First-principles data

We ran rev-vdW-DF2 on interstitial C inside the layer in free-standing monolayer 2H-MoSe2 (remark: the same atoms are lower as another defect; not checked against measurements) and found that its formation energy when neutral (from graphite) is 3.55 eV. We ran r2SCAN+rVV10 on Nb on S's site in free-standing monolayer 2H-MoS2 (remark: a lower bound, as the guest's own compounds aren't counted; not checked against measurements) and found that its neutral dopant formation energy in Mo-rich conditions with bcc Nb as the dopant reference is 2.78 eV and its neutral dopant formation energy in S-rich conditions with bcc Nb as the dopant reference is 4.17 eV. When an adatom of Pd on free-standing monolayer 2H-MoTe2 is calculated with HSE06 (remark: a hybrid suits the metal reservoir poorly; not checked against measurements), the formation enthalpy of the neutral defect with respect to fcc Pd is 1.01 eV. When Sn_N in free-standing monolayer h-BN is calculated with HSE06 (remark: depends on the cell's size; a lower bound, as the guest's own compounds aren't counted; not checked against measurements), the neutral defect formation energy under B-rich conditions, with μ_Sn referenced to α-Sn is 5.95 eV and the neutral defect formation energy under N-rich conditions, with μ_Sn referenced to α-Sn is 8.62 eV. When Ta on W's site in free-standing monolayer 2H-WS2 is calculated with rev-vdW-DF2 (remark: a lower bound, as the guest's own compounds aren't counted; not checked against measurements), the neutral dopant formation energy in W-rich conditions with bcc Ta as the dopant reference is -0.42 eV and the neutral dopant formation energy in S-rich conditions with bcc Ta as the dopant reference is -2.91 eV. When the in-layer Ga interstitial in free-standing GaS monolayer is calculated with r2SCAN+rVV10 (remark: the same atoms are lower as another defect; not checked against measurements), the uncharged defect formation energy with solid gallium as the reservoir is 3.50 eV, the E_form of the neutral defect, Ga-rich is 3.50 eV and the E_form of the neutral defect, S-rich is 4.96 eV. We ran r2SCAN+rVV10 on free-standing phosphorene monolayer with B at one P site (remark: not checked against measurements) and found that its formation energy when neutral (from α-B and black P) is 0.70 eV and its formation energy when neutral (with P from the monolayer itself and the rest from the elements) is 0.79 eV. We ran HSE06 on substitutional defect Be_In in an unsupported InSe sheet one monolayer thick (remark: not checked against measurements) and found that its formation energy when neutral (from hcp Be and solid In) is 0.97 eV. We ran HSE06 on vanadium on W's site in free-standing monolayer 2H-WSe2 (remark: a hybrid suits the metal reservoir poorly; a lower bound, as the guest's own compounds aren't counted; not checked against measurements) and found that its neutral dopant formation energy in W-rich conditions with bcc V as the dopant reference is -0.21 eV and its neutral dopant formation energy in Se-rich conditions with bcc V as the dopant reference is -2.15 eV. We ran r2SCAN+rVV10 on free-standing single layer of 1T-SnSe2 with one Se atom missing (remark: not checked against measurements) and found that its uncharged defect formation energy with solid selenium as the reservoir is 1.59 eV, its E_form of the neutral defect, Sn-rich is 1.03 eV and its E_form of the neutral defect, Se-rich is 1.59 eV. When C_Se in free-standing monolayer 1T-PtSe2 is calculated with rev-vdW-DF2 (remark: depends on the cell's size; a lower bound, as the guest's own compounds aren't counted; not checked against measurements), the E_f (q = 0), Pt-rich, μ_C from graphite is 3.15 eV and the E_f (q = 0), Se-rich, μ_C from graphite is 3.59 eV. We ran r2SCAN+rVV10 on substitutional defect Ge_Ga in an unsupported GaSe sheet one monolayer thick (remark: not checked against measurements) and found that its formation energy when neutral (from diamond-structure Ge and solid Ga) is 1.99 eV. We ran r2SCAN+rVV10 on substitutional defect Mg_Si in an unsupported MoSi2N4 sheet one monolayer thick (remark: depends on the cell's size; not checked against measurements) and found that its formation energy when neutral (from hcp Mg and diamond-structure Si) is 2.68 eV. We ran rev-vdW-DF2 on Cl_S in free-standing monolayer 1T-SnS2 (remark: depends on the cell's size; not checked against measurements) and found that its formation energy for q = 0, chemical potentials from Cl2 gas and α-S is -0.55 eV. When Se on S's site in free-standing monolayer 1T-PtS2 is calculated with rev-vdW-DF2 (remark: a lower bound, as the guest's own compounds aren't counted; not checked against measurements), the E^f[D^0] at the Pt-rich limit, with solid Se as the Se reservoir is -0.40 eV and the E^f[D^0] at the S-rich limit, with solid Se as the Se reservoir is 0.10 eV. We ran HSE06 on substitutional defect Al_Ga in an unsupported GaTe sheet one monolayer thick (remark: a lower bound, as the guest's own compounds aren't counted; not checked against measurements) and found that its E_form of the neutral defect, Ga-rich, Al reference: fcc bulk is -0.13 eV and its E_form of the neutral defect, Te-rich, Al reference: fcc bulk is -1.06 eV. When Si_Hf in free-standing monolayer 1T-HfS2 is calculated with rev-vdW-DF2 (remark: a lower bound, as the guest's own compounds aren't counted; not checked against measurements), the formation energy in charge state 0, Hf-rich conditions, with Si in equilibrium with diamond-structure Si is 3.94 eV and the formation energy in charge state 0, S-rich conditions, with Si in equilibrium with diamond-structure Si is -0.78 eV.